DFT-r2SCAN gives K3SeF7 (P4/mbm) a conduction-band effective mass parallel to the ab plane of 14 m0 and an electron effective mass along c of 1.2 m0.